According to LAK ΔSCF on r2SCAN geometries, an In atom (with a share of the trapped electrons; neighbours O at 2.09, 2.10, 2.21 and 2.29 Å; nearest metal In at 2.97 Å; 1.62 Å from the defect) at an O vacancy (charge 0; the missing O was bonded to 4 In; nearest metals In at 1.6 Å, In at 1.9 Å, In at 2.0 Å, In at 2.7 Å and In at 3.6 Å) in non-crystalline In–Ga–Zn oxide with [In]:[Ga]:[Zn] = 4:1:1 (remark: not checked against measurements; a learned potential made the glass) has an indium 3d core-level binding energy minus its mean value in the film without defects of -0.24 eV.
According to r2SCAN ΔSCF, a metal with a share of the trapped electrons at interstitial H (charge -1; with two electrons trapped on metals) in In-Zn-O in the amorphous phase (In:Zn at. ratio 2:1) (remark: not checked against measurements; a learned potential made the glass; without the cell's charged background, about 0.2 eV higher per unit of positive charge; most sites may ionize in a larger cell; some sites aren't minima in HSE06; most sites include a lasting rearrangement of the glass; most sites are probably less stable than at charge +1) has an In 3d XPS binding-energy shift from the element's average in the defect-free film (mean over 49 In-occupied sites) of -0.35 eV, a minimum In 3d core-level shift (CLS) across 49 In sites, referenced to the mean In binding energy in the defect-free film of -1.08 eV, an In 3d core-level binding energy shift relative to the In average in the defect-free film (maximum over 49 sites where the atom is In) of 0.17 eV, an In 3d BE shift vs. the defect-free film's In mean (average of the 10 sites with 3 O as bonded neighbors) of -0.21 eV, an In 3d BE shift vs. the defect-free film's In mean (average of the 32 sites with 4 O as bonded neighbors) of -0.37 eV and an In 3d BE shift vs. the defect-free film's In mean (average of the 7 sites with 5 O as bonded neighbors) of -0.46 eV.
According to r2SCAN ΔSCF, In on Hf's site next to a vacancy of O in monoclinic HfO2 in P21/c (charge -3, on the O site with 3 Hf at 2.04 to 2.14 Å, atom: In with 4 O at 2.14 to 2.77 Å, part of the defect) (remark: such values missed their lab check, which had only other elements) has an In 3d core-level binding energy shift relative to substitutional In on the Hf site in charge state -1 of -1.02 eV, an initial-state contribution to the In 3d core-level shift relative to substitutional In on the Hf site in charge state -1 of -0.25 eV and a final-state screening term in ΔEB(In 3d) relative to In_Hf(q = -1) of -0.77 eV.
According to HSE06 ΔSCF on r2SCAN geometries, an In atom (with a share of the trapped electrons; neighbours O at 2.20, 2.23, 2.25 and 2.27 Å; nearest metal Ga at 2.69 Å; 4.38 Å from the defect) at interstitial H (charge -1; as a hydroxyl; nearest metals Ga at 2.4 Å, Ga at 2.7 Å, Ga at 2.7 Å, Zn at 2.7 Å and Zn at 2.7 Å) in non-crystalline In–Ga–Zn oxide with [In]:[Ga]:[Zn] = 1:3:2 (remark: not checked against measurements; a learned potential made the glass; metals trap two of the electrons, and in HSE06 such forms are almost never as stable as charge +1; includes a lasting rearrangement of the glass; without the cell's charged background, about 0.2 eV higher per unit of positive charge) has an indium 3d core-level binding energy minus its mean value in the film without defects of -0.02 eV.
At the r2SCAN ΔSCF level, an In atom (neighbours O at 2.11, 2.15, 2.29, 2.34 and 2.60 Å; H at 1.94 Å; nearest metal Ga at 3.38 Å; 1.94 Å from the defect) at an O vacancy holding two H (charge 0; as two H on metals; the missing O was bonded to 4 In; nearest metals In at 2.1 Å, In at 2.2 Å, In at 2.4 Å, In at 2.6 Å and In at 3.8 Å) in non-crystalline In–Ga–Zn oxide with [In]:[Ga]:[Zn] = 3:1:1 (remark: not checked against measurements; a learned potential made the glass; the structure isn't a minimum in HSE06) shows an indium 3d core-level binding energy minus its mean value in the film without defects of 0.49 eV.
At the LAK ΔSCF on r2SCAN geometries level, an In atom (neighbours O at 2.08, 2.15, 2.19, 2.42 and 2.61 Å; H at 1.75 Å; nearest metal Ga at 2.99 Å; 1.75 Å from the defect) at interstitial H (charge -1; as H on metal; nearest metals In at 1.7 Å, Ga at 1.8 Å, Ga at 2.5 Å, Zn at 3.1 Å and Ga at 3.4 Å) in non-crystalline In–Ga–Zn oxide with [In]:[Ga]:[Zn] = 1:2:1 (remark: not checked against measurements; a learned potential made the glass; usually not the lowest form at this charge; includes a lasting rearrangement of the glass; without the cell's charged background, about 0.2 eV higher per unit of positive charge) shows an indium 3d core-level binding energy minus its mean value in the film without defects of 0.40 eV.
At the PBEsol ΔSCF on HSE06 geometries level, an In atom (bonded to 5 O at 1.97 to 2.34 Å; 3.1 Å from the defect's centre; 0.4 Å into the amorphous SiO2 from the interface) at an O vacancy with added H and F (charge +2; 0.3 Å into the amorphous InGaZnO4 from the interface) in a stack of all-amorphous SiO₂-on-InGaZnO₄ stack (remark: atoms' shifts narrowly missed their lab check; one small model of the interface; includes a wider rearrangement of the stack; includes this model's interface dipole) shows an indium 3d binding energy minus its average over the interior of the amorphous InGaZnO₄ lacking the defect of 0.79 eV, an In 3d core-level shift in the initial-state approximation, relative to the average for atoms inside the amorphous InGaZnO₄ in the absence of the defect of 0.53 eV and a final-state relaxation component of the indium 3d photoemission shift from the average line inside the amorphous InGaZnO₄ before the defect is introduced of 0.26 eV.
According to LAK ΔSCF on r2SCAN geometries, an In atom (neighbours O at 2.09, 2.12, 2.15, 2.24, 2.28 and 2.30 Å; nearest metal Ga at 3.01 Å) in non-crystalline In–Ga–Zn oxide with [In]:[Ga]:[Zn] = 3:2:1 (defect-free, quenched sample 4) (remark: not checked against measurements; a learned potential made the glass) has an indium 3d core-level binding energy minus its mean value in the film without defects of -0.17 eV.